monoclinic ordered Cs1.5Rb0.5LiP (space group Pm), [100] axis strained by +3%, remaining dimensions unchanged by hybrid DFT (HSE06) => calculated energy band gap 1.52 eV
AgCuCdSiS4 (space group I-4) by HLE17 => calculated energy band gap 1.84 eV
orthorhombic HgZn2Se3 (space group Imm2) by CAM-B3LYP => calculated energy band gap 3.78 eV
rhombohedral ordered ZrPtSn0.5Si0.5 (space group R3m) by hybrid DFT (HSE06) => calculated energy band gap 1.44 eV
rhombohedral LiScPb2O6 (space group R3), +1.6% axial strain in the [11-20] direction by MS0 => calculated energy band gap 1.37 eV
tetragonal ordered CdS0.25Se0.5Te0.25 (space group P-4m2) by hybrid DFT (HSE06) => calculated energy band gap 1.40 eV
trigonal PdAuPtSn2 (space group P3m1), lattice parameters set to PdAuNiSn2 values by hybrid DFT (HSE06) => calculated energy band gap 0.00 eV
wurtzite MgSe (space group P63mc), +1.5% biaxial strain in the (11-20) plane by M06-2X => calculated energy band gap 5.66 eV [expt.: unstrained MgSe (zincblende, F-43m): band gap = 4.0 eV]
Be2Zn3S4Te (space group R3m) by hybrid DFT (HSE06) => calculated energy band gap 2.38 eV
orthorhombic CdHOF (space group Pmn21) by DFT (LDA) => calculated energy band gap 1.76 eV
tetragonal BaMgIn3 (space group I-4m2) by M06-SX => calculated energy band gap 0.00 eV
rhombohedral AuCuBr6 (space group R-3) by LAK (remark: doubtful: the gap is so narrow that the bands may be crossed or inverted) => calculated energy band gap 0.07 eV